First-principles data

| Formula | Space group | System | Method | Remark | Result |
|---|---|---|---|---|---|
| orthorhombic YTiO$_{3}$ | - | chlorine substituting for oxygen (5-fold site), 1 in 24 | DFT-PBEsol | doubtful: the moment doesn't fit the electron count, so bands are partly filled on this k-mesh | density of states within about 0.4 eV of the Fermi level 0.433 states/eV per atom; spin polarisation near the Fermi level 49.98 %; net spin moment of the cell 8.541 μB; largest spin moment on one atom 0.719 μB |
| AsSe$_{2}$ | C2/m, No. 12 | sheet, 2 layers | rVV10 | doubtful | ionization energy 5.00 eV |
| Ru2Co | P-3m1 | Fe substituting for Ru, 1 in 18 | r²SCAN+rVV10 | - | density of states within about 0.4 eV of the Fermi level 1.136 states/eV per atom; spin polarisation near the Fermi level -17.31 %; largest spin moment on one atom 2.960 μB |
| Hf$_{4}$NiGe | I422, No. 97 | (100) surface plane, 12.9 Å film | r²SCAN-L | doubtful: it includes the strain energy of another functional's geometry | surface energy 2.15 J/m² |
| Sc$_{6}$Te$_{3}$SeS$_{2}$ | C2/m, No. 12 | - | r²SCAN+SOC | - | density of states within about 0.4 eV of the Fermi level 0.469 states/eV per atom |
| Ta$_{5}$Ru | Cmmm, No. 65 | (010) surface plane, 13.7 Å film | DFT (LDA) | doubtful: it includes the strain energy of another functional's geometry | surface energy 3.20 J/m² |
| Ru2Al3 | I4/mmm | Co substituting for Ru, 1 in 10 | r²SCAN+rVV10 | - | substitution energy 0.74 eV |
| CuNi5Te8 | I-4m2 | neutral N interstitial, 28-atom cell, from the pure elements | SevenNet-0 (machine-learned potential) | - | formation energy 2.42 eV |